revPBE predicts that CsCl-type ZrRu has a calculated band-gap energy of 0.00 eV.
DFT-PBEsol predicts that Mn2P2O7 in No. 12 (C2/m before relaxation) has a largest single-site spin moment (m_max) of 4.484 μB.